Q: What does DFT-r2SCAN give for CdV2O4 [Fddd]?
A: The ΔH$_{f}$ is -2.25 eV/atom.

Task: estimate the DFT-r2SCAN result for elpasolite K$_{2}$NaScF$_{6}$ [Fm$\bar{3}$m].
Answer: ΔH$_{f}$ -3.58 eV/atom

Task: estimate the DFT-r2SCAN result for Al1 Cs1 O2 [Cmce].
Answer: ΔH$_{f}$ -2.75 eV/atom

Q: What does HSEsol give for tetragonal TlInTe$_{2}$?
A: The ΔH$_{f}$ is -0.44 eV/atom.

Task: estimate the r2SCAN+rVV10 result for Br4 Cl1 Cs3 Mg1 [I4/mcm].
Answer: ΔH$_{f}$ -2.02 eV/atom

Q: What does DFT-r2SCAN give for MgAl3ZrN5 [R3m]?
A: The ΔH$_{f}$ is -1.56 eV/atom.

Measurements on Pt1 S2 (P-3m1) find a formation enthalpy of -108.8 kJ/mol.
Task: estimate the r2SCAN+D4 result for Pt1 S2 [P2$_{1}$/c].
Answer: ΔH$_{f}$ -0.36 eV/atom

Task: estimate the DFT-r2SCAN result for fcc PdH.
Answer: ΔH$_{f}$ -0.06 eV/atom

When Al2S3 (P61) is measured, the formation enthalpy is -172.9 kcal/mol, or -1.5 eV/atom (298 K, combustion microbomb calorimetry).
Task: estimate the DFT-r2SCAN result for Al2S3 [I41/amd] (no spin).
Answer: ΔH$_{f}$ -1.25 eV/atom

Task: estimate the DFT-PBE result for Cu2 La5 O10 [I4/mmm].
Answer: ΔH$_{f}$ -2.62 eV/atom

Q: What does DFT-r2SCAN give for Hf1 N1 O3 Ta1 [P2$_{1}$]?
A: The ΔH$_{f}$ is -2.88 eV/atom.

Q: What does r2SCAN+rVV10 give for Cl6 Pd1 S2 [P$\bar{1}$]?
A: The ΔH$_{f}$ is -0.46 eV/atom.

Q: What does DFT-r2SCAN give for Li2LaGa2 [I4/mmm]?
A: The ΔH$_{f}$ is -0.41 eV/atom.

Task: estimate the DFT-r2SCAN result for VMo4AlB2 [I4/mcm].
Answer: ΔH$_{f}$ -0.43 eV/atom

Task: estimate the DFT-PBE result for Gd1 Ge2 Pd2 [I4/mmm].
Answer: ΔH$_{f}$ -0.80 eV/atom

Task: estimate the r2SCAN+rVV10 result for Bi1 Cl3 Cs4 Mg1 [P4/nmm].
Answer: ΔH$_{f}$ -1.74 eV/atom